DFT results

PET-OMAD-S+D3(BJ) (machine-learned potential) run on monoclinic PdSrTe3Zr (P2_1/m, no. 11) finished: B_0 = 56 GPa
HSE06 run on monoclinic Cd2Mg2S3Se (Cm, no. 8), (010)-oriented surface, 6.2-Å-thick slab finished: E_surf = 0.46 J/m2
r2SCAN run on NbAu2 (P6/mmm), Sn substituting for Nb, 1 in 9 (remark: doubtful) finished: ΔE_sub = 1.41 eV
HSE06+D3 run on monoclinic S5SeSn3 (Cm, no. 8) finished: atomic volume = 24.0 A^3/atom
HSE06 run on stannite-type Cu2SiTe4Zn, Sn dopant on a Zn site (SnZn), on 1 of 4 sublattice sites finished: calculated energy separation between the highest filled and lowest empty states = 0.000 eV, maximum spin magnetic moment on a single atom = 0.000 Bohr magnetons
r2SCAN run on orthorhombic Ni3Y2 (Cmce, no. 64), (110)-oriented surface, 4.4-Å-thick slab finished: mean NN distance = 2.448 Å, film thickness measured between the outermost atomic centers = 3.667 Å, minimum nearest-neighbour distance = 2.284 Å
SCAN+rVV10 run on monoclinic O16SeSr2TeV4 (C2/m, no. 12) (remark: doubtful) finished: directionally averaged hole effective mass (harmonic mean) = 2.456 mₑ
r2SCAN run on monoclinic Cu4Se2SiSnTe4 (Cm, no. 8) finished: power reflection coefficient at 589 nm = 32.09 %, index of refraction n for 589 nm light = 3.052, imaginary part of the refractive index at 589 nm = 1.248, index of refraction n for 193 nm light = 2.021, imaginary part of the refractive index at 193 nm = 2.013
r2SCAN-L run on cubic F6HgKLiRb (F-43m, no. 216) finished: atomic volume = 14.8 A^3/atom
r2SCAN run on monoclinic S4SeTeZn6 (Cm, no. 8), neutral Se self-interstitial (Se(i)), pure-element reservoirs, 36-atom supercell finished: E_form = 2.38 eV
SevenNet-l3i5 (machine-learned potential) run on tetragonal AuIn3Pd4 (P4/mmm, no. 123) finished: atomic volume = 17.7 A^3/atom
HSE06 run on tetragonal AlAu5Mg4 (P4/mmm, no. 123) finished: calculated band gap = 0.00 eV
HSE06 run on orthorhombic Ba2CuSn4Zn3 (C222, no. 21), Bi dopant on a Sn site (BiSn) (site 1 of 3), on 1 of 12 sublattice sites finished: ΔE_sub = -0.01 eV
r2SCAN run on cubic F6MgMnTl2 (Fm-3m, no. 225), Cl dopant on a F site (ClF), on 1 of 18 sublattice sites finished: cell spin magnetic moment = 15 Bohr magnetons, maximum spin magnetic moment on a single atom = 4.458 Bohr magnetons
r2SCAN run on cubic Ag7Rh (Fm-3m, no. 225) finished: average DOS within approximately ±0.4 eV of the Fermi level = 0.412 states/eV per atom
HSE06 run on rhombohedral Cl6KNaSn2 (R3, no. 146), neutral missing Sn atom (VSn) (3-fold site), pure-element reservoirs, 30-atom supercell finished: E_form = 1.34 eV
PET-OMat-S (machine-learned potential) run on rhombohedral Co4Ir3Rh (R3m, no. 160) finished: atomic volume = 12.9 A^3/atom
r2SCAN+D3(BJ) run on Sc2BiSbTe6 (Cm), neutral Te vacancy (site 4 of 6), 30-atom cell finished: mean radial shift ⟨Δr⟩ of the defect's first neighbours (negative if inward) = 0.319 Å, largest atomic shift in the host crystal = 0.756 Å
r2SCAN+D3(BJ) run on trigonal Mo2Nb2S7Se (P3m1, no. 156) finished: average DOS within approximately ±0.4 eV of the Fermi level = 0.353 states/eV per atom
r2SCAN run on tetragonal FeMo2Ta3 (P4/mmm, no. 123), (110)-oriented surface, 8.9-Å-thick slab finished: work function = 4.68 eV
LDA run on trigonal LiRhS2 (P-3m1, no. 164), (10-10)-oriented surface, 12.4-Å-thick slab finished: calculated band gap = 0.27 eV
LDA run on orthorhombic Cu2S3Si (Imm2, no. 44), (010)-oriented surface, 10.8-Å-thick slab finished: ionization energy = 4.92 eV
MS2 run on orthorhombic O4STe (Ima2, no. 46) finished: electron effective mass = 0.72 mₑ
HSE06 run on SrAlSiH (P3m1), (11-20) surface, 16.8 Å film finished: E_surf = 0.97 J/m2